crystal  symmetry  method  result
NaLiReBr6  P-31c  r2SCAN+rVV10  m*_DOS (electrons) 7.4 m_e; effective density of states in the conduction band at room temperature 5e+20 per cm³; splitting between the lowest CB and the next like-spin CB 0.00 eV; hole effective mass 5.3 m_e; valence-band density-of-states effective mass 5.2 m_e; effective density of states in the valence band at room temperature 3e+20 per cm³
Ba2AgSn3  Fmmm  r²SCAN  Ba-5d N(E_F) per eV per Ba atom 0.27; Ag-4d N(E_F) per eV per Ag atom 0.015; Sn-5s N(E_F) per eV per Sn atom 0.012; Sn-5p N(E_F) per eV per Sn atom 0.21